At the r2SCAN meta-GGA level, interstitial Pt in β-Ga2O3 (C2/m) (remark: this charge state isn't settled) shows a net atomic charge of Pt from Bader analysis, defect charge state +5 of 1.87 e, a net atomic charge of Pt from Bader analysis, defect charge state +4 of 1.66 e, a net atomic charge of Pt from Bader analysis, defect charge state +2 of 0.71 e and a net atomic charge of Pt from Bader analysis, defect charge state 0 of -0.12 e.

At the optB88-vdW//rev-vdW-DF2 level, H2* dissociation to 2 H* on Mo(110) pre-covered with 10.7 F atoms/nm² (1.12 nm² cell) (remark: the same calculation in rev-vdW-DF2 missed its lab check on clean surfaces' barriers; the layer has a lower arrangement that the search missed) shows a reverse activation energy relative to the separately adsorbed products of 1.12 eV, an energy of the activated complex relative to the reactant in the gas phase of 0.07 eV and a ΔΔE_TS (covered − clean, each vs. gas phase) of 0.33 eV.

According to RPBE//r2SCAN+rVV10, the removal of one surface atom as SiF4(g) on initially bare Si(100), with buckled dimers (p(2×2)), after adsorbing 6.8 HF per nm² (1.18 nm² cell) (remark: not checked against measurements; a rebuilt layer, which a real surface needn't reach; an upper bound) has a removal energy of the most easily removed site found, with surface species providing any ligands of 2.13 eV.

According to ωB97M-V//ωB97X-D3(BJ), the gas-phase dissociation YMeCl2⁺ → YMeCl + Cl⁺ (remark: not checked against measurements) has a dissociation energy at 0 K of 9.76 eV.

According to r2SCAN+rVV10, a free-standing Hf0.5Zr0.5O2 slab (parent phase: monoclinic P21/c, orientation: (100), cation layers: 7) (Hf and Zr in alternate planes, bare) (remark: the same calculation in HSE06 missed its lab check; the k-mesh can miss a band edge) has an ionization energy from the bulk VBM at the surface with the higher vacuum level of 7.82 eV and a bulk-referenced ionization potential on the side with the lower vacuum level of 7.60 eV.

At the PBEsol on rescaled r2SCAN geometries level, a freestanding 0.43-nm-thick (100)-oriented thin film of trimolybdenum silicide (Mo3Si) (Pm-3n) (3 atomic layers, both faces Mo/Si-terminated, 300 K, current along the more conductive in-plane <100> axis) (remark: not checked against measurements) shows a width-normalized ballistic conductance at ΔEF = -0.2 eV of 5.61 G₀/nm, a width-normalized ballistic conductance at ΔEF = -0.1 eV of 5.78 G₀/nm, a width-normalized ballistic conductance at ΔEF = +0.1 eV of 5.14 G₀/nm and a width-normalized ballistic conductance at ΔEF = +0.2 eV of 5.17 G₀/nm.

According to r2SCAN+rVV10, ZnEt2 adsorbed on hydroxylated wurtzite ZnO(10-10), with 3.0 terminal OH, 3.0 bridging OH and 3.0 H2O per nm² (coverage 0.75 per nm², intact) (remark: not checked against measurements) has an adsorption energy (negative if bound) of -0.85 eV.

At the r2SCAN meta-GGA level, the 12 O atoms (those within 4 Å of the defect) at an O vacancy holding one H (charge -1; as H on metal; the missing O was bonded to 1 Ga and 3 Zn; nearest metals Ga at 1.8 Å, Zn at 1.9 Å, Zn at 2.2 Å, Zn at 2.6 Å and Zn at 3.3 Å) in amorphous In-Ga-Zn-O (In:Ga:Zn = 1:3:6) (remark: not checked against measurements; a learned potential made the glass; metals trap two of the electrons, and in HSE06 such forms are almost never as stable as charge +1; without the cell's charged background, about 0.2 eV higher per unit of positive charge) shows a mean O 1s binding energy shift in the initial-state approximation, relative to the same atoms without the defect of 0.18 eV.

At the r2SCAN-D4/SMD//B3LYP-D4 level, Si–O bond cleavage in Si(OCH3)2(CH2CH2CH3)-OCH3 via acid hydrolysis with H3O⁺ in water (3 further explicit waters, etchant at 1 mol/L, associative path) (remark: this method missed its lab check; the change with temperature is unreliable; probably too high, as the hydronium must stay beside the bond) shows a log10(k_Eyring/s⁻¹) per bond at 80 °C with 1 mol/L etchant of -1.8 and a log10(k_Eyring/s⁻¹) per bond at 160 °C with 1 mol/L etchant of -0.9.

According to r2SCAN+rVV10, a single Ir adatom on freestanding graphene with one C vacancy, lattice expanded 2% in both in-plane directions (remark: not checked against measurements; the saddle is unconfirmed; leaving the opening costs more) has an out-of-plane migration barrier through the layer from the landing site of 2.51 eV.

At the PBEsol (partly with r2SCAN force constants) + T-matrix and Boltzmann transport level, S on N's site in beta-Si3N4 (P63/m) (2c (on the threefold axis) N site, charge +1, no free-carrier scattering, 1e20 defects/cm³, averaged over directions) (remark: the same calculation in r2SCAN missed its lab check on dopants that give free carriers; the defect's scattering is probably a little low; this method makes the pure crystal's conductivity far too high) shows a thermal resistivity increment ΔW (300 K) of 3.9 m K/kW.

At the scalar-relativistic PBE0 level, a two-atom system of uncharged P and Y in free space (lowest electronic state found, relative to the separate atoms) (remark: not checked against measurements) shows a potential energy of interaction with the atoms 1.8 Å apart of 1.152 eV, a potential energy of interaction with the atoms 2 Å apart of -1.969 eV and a potential energy of interaction with the atoms 2.2 Å apart of -3.049 eV.

At the LAK ΔSCF on r2SCAN geometries level, an In atom (neighbours O at 2.08, 2.12, 2.15, 2.18 and 2.33 Å; nearest metal Zn at 3.05 Å) in amorphous In-Ga-Zn-O (In:Ga:Zn = 10:1:1) (defect-free, quenched sample 1) (remark: not checked against measurements; a learned potential made the glass) shows an indium 3d core-level binding energy minus its mean value in the film without defects of 0.32 eV.

At the CCSD(T)//PBE0-D3(BJ) level, the gas-phase reaction WF6(NH2Me) → WF6 + MeNH2 shows a bond strength as the dissociation enthalpy at T = 298 K of 58.1 kJ mol⁻¹.

At the ωB97M-V/SMD//B3LYP-D4 level, GeH(GeH3)(OH)-H oxidation at the Ge-H bond (Ge cluster model, oxidant: H2O2, solvent: water) (3 further explicit waters, etchant at 1 mol/L, one-step oxidation) (remark: this method missed its lab check; the change with temperature is unreliable; B3LYP-D4 and ωB97M-V disagree, so the saddle may be misplaced; probably too high, as this functional overestimates saddles with a long O-O bond; ωB97M-V's barriers for Ge and SiGe are far above those from measured etch rates) shows an overall free-energy barrier ΔG‡ (80 °C, largest climb from the reactants or any earlier minimum) of 169.6 kJ mol⁻¹ and a log10(k_Eyring/s⁻¹) per bond at 80 °C with 1 mol/L etchant of -12.2.

According to HSE06 hybrid DFT, fluorine substituting for oxygen in amorphous indium zinc oxide with In:Zn = 5:1 (mean over sites) (remark: a learned potential made the glass; not checked against measurements; the sites that gave a value needn't be typical) has an energy of the oxygen vacancy filling reaction with half a molecule of F2 (defect charge +2 unfilled and +1 filled, Fermi level at the conduction band minimum, negative if favoured) of -3.89 eV and an energy of the oxygen vacancy filling reaction with half a molecule of F2 (defect charge 0 unfilled and +1 filled, Fermi level at the conduction band minimum, negative if favoured) of -5.05 eV.

According to r2SCAN molecular dynamics, one impact of a neutral 48 eV Ar atom on (0001) face of graphite (incident along the normal, on a line that passes 0.70 Å from C at the top and 0.72 Å from C at the top, slab at 0 K) (remark: not checked against measurements; the whole top sheet rose, which only so small a cell allows; one trajectory, not a mean) has a final count N_broken of broken slab bonds of 0.00.

At the ωB97M-V/SMD//B3LYP-D4 level, In–P hydrolysis (cluster: InCl2(H2O)-PH2, model for: InP, reagent and solvent: water) (3 further explicit waters, in pure water, hydrolysis) (remark: this method missed its lab check; includes the metal's uptake of water; the metal may hold too few waters) shows a G_rel of the reactant complex (RC) at 25 °C, with the infinitely separated reactants set to zero of 5.6 kJ mol⁻¹, a Gibbs free energy of the first transition state (H transfer) relative to the separated reactants at 25 °C of 85.8 kJ mol⁻¹, a G_INT − ΣG(isolated reactants) at 25 °C for the intact-bond intermediate with nothing new on the metal apart from water of 29.1 kJ mol⁻¹, a free energy of the second transition state (In–P bond breaking) relative to the isolated reactants at 25 °C of 37.6 kJ mol⁻¹ and a product-complex free energy at 25 °C, referenced to the free reactants of 32.7 kJ mol⁻¹.

At the rev-vdW-DF2 level, an adlayer of atomic Cu on Cu(111) (0.9 nm² cell) (remark: not checked against measurements; lies above a mixture of thinner and denser layers in rev-vdW-DF2) shows a mean formation energy per adsorbate at 4.4 per nm², against Cu(s) of 0.51 eV, a mean formation energy per adsorbate at 6.7 per nm², against Cu(s) of 0.42 eV, a mean formation energy per adsorbate at 8.9 per nm², against Cu(s) of 0.30 eV, a mean formation energy per adsorbate at 11.1 per nm², against Cu(s) of 0.24 eV, a mean formation energy per adsorbate at 13.3 per nm², against Cu(s) of 0.16 eV and a mean formation energy per adsorbate at 15.5 per nm², against Cu(s) of 0.09 eV.

At the scalar-relativistic r2SCAN level, a two-atom system of uncharged Cu and Ga in free space (lowest electronic state found, the interaction energy over the bare nuclei's repulsion) (remark: not checked against measurements) shows a screening function at an interatomic distance of 1.2 Å of 0.00325, a screening function at an interatomic distance of 1.3 Å of 0.00213, a screening function at an interatomic distance of 1.4 Å of 0.00136, a screening function at an interatomic distance of 1.5 Å of 0.000807, a screening function at an interatomic distance of 1.6 Å of 0.000416 and a screening function at an interatomic distance of 1.8 Å of -5.87e-05.

According to rev-vdW-DF2, the surface reaction SiClF2_ads → SiClF_ads + F_ads on C54-type TiSi2(131) terminated by both Si and Ti atoms (axis convention a < b < c) (remark: this method missed its lab check) has a forward activation barrier from the adsorbed reactant of 0.46 eV.

According to r2SCAN meta-GGA, interstitial nitrogen diffusion in monoclinic hafnia (P21/c) (path: the lowest for long-range travel within one plane, charge +3) (remark: not checked against measurements) has a migration energy of 1.80 eV, a migration volume (positive if pressure raises the barrier) of 5.2 Å³, a biaxial strain sensitivity of the activation energy for migration, (001) plane, tension positive of -68 meV/% and a strain sensitivity of the diffusion (migration) barrier, ∂Em/∂ε, uniaxial stress along [100], tension positive of -9 meV/%.

At the r2SCAN meta-GGA level, Mg on Ti's site in rutile TiO2 (P42/mnm) (charge -2) shows a ⟨q_Bader⟩ over 6 O atoms at 2.0 Å from the defect centre of -1.18 e, a ⟨q_Bader⟩ over 2 Ti atoms at 2.9 Å from the defect centre of 2.33 e, a ⟨q_Bader⟩ over 4 O atoms at 3.5 Å from the defect centre of -1.18 e and a ⟨q_Bader⟩ over 3 Ti atoms at 3.5 Å from the defect centre of 2.33 e.

According to r2SCAN meta-GGA, C in hcp Ru at the symmetric tilt grain boundary with boundary plane (10-12) and rotation axis [1-210] (one solute atom per 0.69 nm²) (remark: not checked against measurements) has a ΔE_seg,FS of an interstitial solute from bulk Ru, no solute repositioning after cleavage (negative if bound) of -1.20 eV.